Calculated properties

SevenNet-l3i5 (machine-learned potential) predicts that MgTiNi4 (F-43m) has a volume per atom of 13 A^3/atom.

PET-OMAD-S (machine-learned potential) gives Hf3InN2 (P63/mmc) (at p = 16 GPa) a volume per atom of 14 A^3/atom.

DFT (r2SCAN) gives HfPt3 (Pm-3m) (in the unit cell of CrPt3) a mean nearest-neighbour distance of 2.755 Å and an average nearest-neighbor distance at the 12-coordinate Hf site of 2.755 Å.

DFT (PBEsol) predicts that zircon-type gadolinium vanadate (+1.5% biaxial strain in (100), no Poisson relaxation) (remark: doubtful) has a hole conductivity effective mass (directional harmonic mean) of 5.019 mₑ.

hybrid DFT (HSE06) predicts that Li10Zn4O9 (P42/nmc) has an electron band mass of 0.52 mₑ.

r²SCANh gives ordered GaP0.875Sb0.125 (I-42m) (+1.6% (001) biaxial strain) a computed band gap of 1.8 eV.

DFT (PBEsol) predicts that Cu5PO4Te (P4/nmm) has a formation enthalpy of -0.8 eV/atom.

PET-OMAD-S (machine-learned potential) predicts that Rh3Zn2Bi (P-3m1) has a compression modulus of 163 GPa.